First-principles data

When MoOCl(OH)(g) dissociating to MoOCl(g) and OH(g) is calculated with ωB97M-V//ωB97X-D3(BJ) (remark: not checked against measurements), the 0 K bond dissociation energy is 4.57 eV. When cleavage of the TeO₂–Cl bond in gas-phase TeO₂Cl is calculated with PBE0-D3(BJ)//ωB97X-D3(BJ) (remark: not checked against measurements), the 0 K bond dissociation energy is 1.40 eV. We ran B2GP-PLYP-D3(BJ)//ωB97X-D3(BJ) on the gas-phase dissociation GeHEt → GeEt + H (remark: not checked against measurements) and found that its 0 K bond dissociation energy is 2.83 eV. We ran CCSD(T)//ωB97X-D3(BJ) on the gas-phase dissociation InMe2(NHMe) → InMe2 + NHMe (remark: not checked against measurements) and found that its 0 K bond dissociation energy is 3.02 eV. We ran PBE0-D3(BJ)//ωB97X-D3(BJ) on the gas-phase dissociation AlBr3(SMe2) → AlBr2(SMe2) + Br (remark: not checked against measurements) and found that its 0 K bond dissociation energy is 4.39 eV. We ran r²SCAN-D4//ωB97X-D3(BJ) on the gas-phase dissociation SiF(NHMe) → Si(NHMe) + F (remark: not checked against measurements) and found that its 0 K bond dissociation energy is 6.20 eV. We ran r²SCAN-D4//ωB97X-D3(BJ) on the gas-phase dissociation SeCl(NH2) → SeCl + NH2 (remark: not checked against measurements) and found that its 0 K bond dissociation energy is 2.49 eV. We ran ωB97M-V//ωB97X-D3(BJ) on the gas-phase dissociation AlMeI → AlI + CH3 (remark: not checked against measurements) and found that its 0 K bond dissociation energy is 1.40 eV. We ran ωB97M-V//ωB97X-D3(BJ) on the gas-phase dissociation SnCl4(NHMe2) → SnCl4 + HNMe2 (remark: not checked against measurements) and found that its 0 K bond dissociation energy is 0.84 eV. We ran CCSD(T)//ωB97X-D3(BJ) on the gas-phase dissociation AsH(OMe) → AsH + OCH3 (remark: not checked against measurements) and found that its 0 K bond dissociation energy is 2.79 eV. We ran B2GP-PLYP-D3(BJ)//ωB97X-D3(BJ) on the gas-phase dissociation InH(OMe) → In(OMe) + H (remark: not checked against measurements) and found that its 0 K bond dissociation energy is 0.72 eV. We ran B2GP-PLYP-D3(BJ)//ωB97X-D3(BJ) on the gas-phase dissociation GaCl2(NEt2) → GaCl(NEt2) + Cl (remark: not checked against measurements) and found that its 0 K bond dissociation energy is 4.33 eV. We ran PBE0-D3(BJ)//ωB97X-D3(BJ) on the gas-phase dissociation InMeI2 → InI2 + CH3 (remark: not checked against measurements) and found that its 0 K bond dissociation energy is 2.40 eV. When the gas-phase dissociation IrCp(chd) → IrCp + chd (chd: 1,3-cyclohexadiene) is calculated with r²SCAN-D4//ωB97X-D3(BJ) (remark: not checked against measurements), the 0 K bond dissociation energy is 4.82 eV. We ran r²SCAN-D4//ωB97X-D3(BJ) on the gas-phase dissociation SiI(NMe2)3 → Si(NMe2)3 + I (remark: not checked against measurements) and found that its 0 K bond dissociation energy is 3.44 eV. When the gas-phase dissociation AuCl(C2H4) → AuCl + C2H4 is calculated with ωB97M-V//ωB97X-D3(BJ) (remark: not checked against measurements), the 0 K bond dissociation energy is 2.00 eV.